formula	case	method	remark	sum of the two in-plane components of the infrared intensity per cell [km/mol]
α-cristobalite SiO2(101) with 4.9 single silanols per nm²	band of the antisymmetric Al-C stretch of CH3 bonded to two Al (mixed with the symmetric Al-C stretch of CH3 bonded to Al; one mode per cell) at the reacting site after the step O-SiMe3* + Al2Me6 → O-Al2Me5* + SiMe4 (earlier: SiMe3(NMe2) binds at O-H and loses NMe2 as HNMe2), 1.6 nm² cell	DFT (PBEsol)	not checked against measurements; the product may have lower forms; rough, from few k-points	310